Computed values

r2SCAN predicts that MgPt5Sn (space group P4/mmm) has a Pt–Sn nearest-neighbor distance of 2.72 Å and a Mg–Pt nearest-neighbor distance of 2.77 Å.
r2SCAN gives AgLa5O7S5Ti2 (space group Pnma) an electric field gradient V_zz at Ag of -4.33 ×10²¹ V/m² and a silver electric field gradient (EFG) asymmetry parameter of 0.89.